{"formula": "Tb2MnVO8", "sg": "I-4m2", "xc": "DFT-r2SCAN", "remark": "4f moments left out; the magnetic order is undecided", "largest local moment [μ_B]": 1.45, "magnetisation μ0M [T]": 0.15, "energy change from FM to the most stable non-FM ordering [meV per magnetic atom]": -2}
{"formula": "Na2AgAl3Te6", "sg": "C2/c, no. 15", "case": "temperature: 300", "xc": "Boltzmann equation in PET-MAD, on a structure that the potential relaxed and DFT didn't", "average phonon thermal conductivity at 300 K from Boltzmann transport with an ML potential [W/m-K]": 0.34, "maximum directional lattice thermal conductivity κ_lat at T = 300 K (BTE with MLIP force constants) [W/m-K]": 0.41, "min. principal κL (300 K, BTE, MLIP) [W/m-K]": 0.23, "highest-to-lowest directional ratio of lattice thermal conductivity κl at 300 K obtained by solving the BTE with a machine learning potential (MLP)": 1.83, "direction-averaged LTC in the isotopically pure limit at 300 K (MLP-based phonon BTE) [W/m-K]": 0.34, "phonon ⟨Γ/ω⟩ at 300 K (MLIP, BTE) [%]": 7.50}
{"formula": "Nb2V3Si", "sg": "P6_3/mmc, no. 194", "xc": "DFT-r2SCAN", "electron-phonon resistivity at 300 K [μΩ cm]": 58.7}
{"formula": "hexagonal nickel monoselenide", "sg": "P6_3/mmc, no. 194", "xc": "Boltzmann equation in r2SCAN", "proportion of κL due to wave-like phonon tunnelling at 300 K (Boltzmann equation, r2SCAN) [%]": 2.74, "⟨Γ/ω⟩ (phonon BTE, r2SCAN, 300 K) [%]": 1.93}
{"formula": "trifluorosulfonium tetrafluoroborate(110)", "sg": "I23, no. 197", "xc": "r2SCAN+rVV10", "surface formation energy [J m⁻²]": 0.03}
{"formula": "ScTi4Ni4CuSn5", "sg": "R3m, no. 160", "case": "temperature: 300", "xc": "DFT-r2SCAN", "phonon thermal conductivity κph in the direction where it is highest, from the Boltzmann equation with r2SCAN at 300 K [W/m-K]": 11.87, "average lattice thermal conductivity κL at 300 K without isotope scattering (Boltzmann transport equation, r2SCAN) [W/m-K]": 11.60, "four-phonon contribution to the total scattering rate of heat-carrying phonons at 300 K (BTE, r2SCAN) [%]": 3.0, "Λ at κ_cum/κL = 0.5 (r2SCAN phonon BTE, 300 K) [nm]": 84.6, "κ_lat along the a axis at 300 K from the phonon Boltzmann equation in r2SCAN [W/m-K]": 11.87, "lattice thermal conductivity along the b axis at 300 K (BTE, r2SCAN) [W/m-K]": 11.87}
{"formula": "SrCa3BiTe3", "sg": "Pm-3m, no. 221", "xc": "anisotropic Eliashberg theory in r2SCAN", "anisotropic Eliashberg Tc (r2SCAN) [K]": 0.0}
{"formula": "VMn2Co3Ge3", "sg": "Ima2, no. 46", "xc": "DFT-r2SCAN", "compression modulus [GPa]": 135}